Ti2WSe6 (P-31m) by PBEsol => magnetic moment per atom 0.2 μB/atom
pentavanadium octasulfide (C2/m), +1% biaxial strain in the (100) plane by PBEsol => magnetic moment per atom 0.1 μB/atom
VMo3Se3Te5 (P3m1) by r2SCAN => magnetic moment per atom 0.1 μB/atom
GaCoFeRu (P4/nmm) by r2SCAN => magnetic moment per atom 1.1 μB/atom